DFT results

Task: estimate the transition-state theory on ωB97M-V//r2SCAN+rVV10 result for the reaction O-H* + Ru(EtCp)2 → O-Ru(EtCp)* + EtCpH (Ru(EtCp)2 = bis(ethylcyclopentadienyl)ruthenium) at a full inhibitor layer of 1,3-diisopropylimidazol-2-ylidene (bound by IiPr + H* → C9H17N2*; 0.7 per nm²) on OH-terminated amorphous SiO$_2$ (4.1 OH nm⁻²) (cell footprint 1.45 nm², gas pressure set to 10 Pa) (remark: not checked against measurements; one patch of a glass that a learned potential made; the slab has a lower form; with estimated vibrations).
Answer: Arrhenius activation energy of the reaction from the adsorbed state (250 °C) 2.07 eV, log10 of the rate constant of the reaction from the adsorbed state in s⁻¹ (250 °C) -6.6, log10 of the reverse rate constant in s⁻¹ (250 °C) 5.7, Arrhenius activation energy of desorption of the gaseous product (250 °C) 1.62 eV, log10 of the rate constant of desorption of the gaseous product in s⁻¹ (250 °C) -0.2 and log10 of the forward rate per site in s⁻¹, ignoring the reverse reaction (250 °C) -12.3